gaseous B(CF3)2, name: bis(trifluoromethyl)boron by ωB97M-V//ωB97X-D3(BJ) (remark: a ground state's spin is unsure) → boron 2p content of the orbital containing the added electron in the relaxed negative ion 72 %, fluorine 2p content of the orbital containing the added electron in the relaxed negative ion 10 %, carbon 2p content of the orbital containing the added electron in the relaxed negative ion 8 %, fraction of the relaxed anion's excess-electron orbital outside the occupied free-atom shells 9 %, r.m.s. radius of the attached electron's orbital in the geometry-optimised anion 1.6 Å